orthorhombic Mn2IrCo2PdAl2 (Imma, no. 74) / GGA-PBEsol / lattice parameter a: 5.962 angstrom / cell length b: 11.65 angstrom / c lattice constant: 5.814 angstrom / D_calc: 9.544 g/cm^3 / mean nearest-neighbour distance: 2.523 angstrom
trigonal Sn3S3Se2Te (P3m1, no. 156), +0.8% biaxial strain parallel to (0001) / r2SCAN+D3(BJ) / lattice parameter a: 3.809 angstrom / c lattice constant: 18.46 angstrom / D_calc: 5.281 g/cm^3 / mean nearest-neighbour distance: 2.677 angstrom / smallest first-neighbour distance of tellurium: 2.897 angstrom / maximum first-shell bond length around tellurium: 2.897 angstrom
trigonal MgZn5S3Te3 (P3m1, no. 156), under uniaxial strain of +1.5% in the [11-20] direction / GGA-PBEsol / lattice parameter a: 4.084 angstrom / c lattice constant: 19.88 angstrom / D_calc: 4.753 g/cm^3 / mean nearest-neighbour distance: 2.453 angstrom / smallest first-neighbour distance of zinc: 2.312 angstrom / maximum first-shell bond length around zinc: 2.636 angstrom
monoclinic KNaZn3O4 (Cm, no. 8), +0.75% biaxial strain parallel to (001) / r2SCAN meta-GGA / lattice parameter a: 11.91 angstrom / cell length b: 3.396 angstrom / c lattice constant: 8.349 angstrom / D_calc: 4.410 g/cm^3 / mean nearest-neighbour distance: 2.054 angstrom / smallest first-neighbour distance of zinc: 1.899 angstrom
triclinic Ba4Hg2AsP3 (P1, no. 1), Cm-type order, 31% pairs of dissimilar atoms / HSE06 hybrid DFT / lattice parameter a: 17.78 angstrom / cell length b: 4.491 angstrom / c lattice constant: 7.875 angstrom / D_calc: 5.908 g/cm^3 / mean nearest-neighbour distance: 2.881 angstrom
tetragonal Co2Pt2PdNi (P4mm, no. 99), -1.5% biaxial strain parallel to (001) / GGA-PBEsol / lattice parameter a: 2.619 angstrom / c lattice constant: 11.06 angstrom / D_calc: 14.74 g/cm^3 / mean nearest-neighbour distance: 2.603 angstrom / smallest first-neighbour distance of palladium: 2.594 angstrom / maximum first-shell bond length around palladium: 2.620 angstrom
orthorhombic Pd5AuBi4 (Immm, no. 71), pressurized to 4 GPa / r2SCAN meta-GGA / lattice parameter a: 3.835 angstrom / cell length b: 8.703 angstrom / c lattice constant: 12.33 angstrom / D_calc: 12.63 g/cm^3 / mean nearest-neighbour distance: 2.782 angstrom / smallest first-neighbour distance of palladium: 2.725 angstrom
tetragonal MnPt2 (I4_1/amd, no. 141) / GGA-PBEsol / lattice parameter a: 3.851 angstrom / c lattice constant: 23.22 angstrom / D_calc: 17.17 g/cm^3 / mean nearest-neighbour distance: 2.698 angstrom
orthorhombic Mg2Zn3S5 (Imm2, no. 44), under uniaxial strain of +0.5% in the [010] direction / HSE06 hybrid DFT / lattice parameter a: 3.894 angstrom / cell length b: 19.65 angstrom / c lattice constant: 5.492 angstrom / D_calc: 3.200 g/cm^3 / mean nearest-neighbour distance: 2.369 angstrom / smallest first-neighbour distance of sulfur: 2.354 angstrom
Ba2FePbS6 (P4/mmm) / r2SCAN meta-GGA / lattice parameter a: 5.035 angstrom / c lattice constant: 9.861 angstrom / D_calc: 4.849 g/cm^3 / mean nearest-neighbour distance: 2.603 angstrom
trigonal K2AlF6 (P-3m1, no. 164), pressurized to 10 GPa / r2SCAN meta-GGA / lattice parameter a: 5.345 angstrom / c lattice constant: 4.179 angstrom / D_calc: 3.521 g/cm^3 / mean nearest-neighbour distance: 1.955 angstrom / smallest first-neighbour distance of fluorine: 1.778 angstrom / maximum first-shell bond length around fluorine: 1.778 angstrom
trigonal SiSb4Te7 (P-3m1, no. 164) / r2SCAN+rVV10 / lattice parameter a: 4.251 angstrom / c lattice constant: 24.09 angstrom / D_calc: 6.202 g/cm^3 / mean nearest-neighbour distance: 2.993 angstrom / smallest first-neighbour distance of tellurium: 2.926 angstrom / maximum first-shell bond length around tellurium: 3.183 angstrom
tetragonal Sc4CoCu3 (P4/mmm, no. 123) / GGA-PBEsol / lattice parameter a: 3.162 angstrom / c lattice constant: 12.88 angstrom / D_calc: 5.540 g/cm^3 / mean nearest-neighbour distance: 2.742 angstrom / smallest first-neighbour distance of cobalt: 2.695 angstrom / maximum first-shell bond length around cobalt: 2.695 angstrom
orthorhombic Cu3SbS4 (Amm2, no. 38), Imm2 ordered phase / r2SCAN meta-GGA / lattice parameter a: 3.748 angstrom / cell length b: 8.303 angstrom / c lattice constant: 9.582 angstrom
hexagonal Mg7Zn (P-6m2, no. 187) / GGA-PBEsol / lattice parameter a: 6.226 angstrom / c lattice constant: 5.025 angstrom / D_calc: 2.318 g/cm^3 / mean nearest-neighbour distance: 3.068 angstrom / smallest first-neighbour distance of magnesium: 3.044 angstrom / maximum first-shell bond length around magnesium: 3.182 angstrom
tetragonal Ti3Pd5 (P4/mmm, no. 123), pressurized to 10 GPa / r2SCAN meta-GGA / lattice parameter a: 3.219 angstrom / c lattice constant: 11.27 angstrom / D_calc: 9.607 g/cm^3 / mean nearest-neighbour distance: 2.621 angstrom / smallest first-neighbour distance of titanium: 2.572 angstrom / maximum first-shell bond length around titanium: 3.219 angstrom [measured: Ti3Pd5 (tetragonal tP8, P4/mmm) at ambient pressure: a = 3.263, c = 11.436 Å]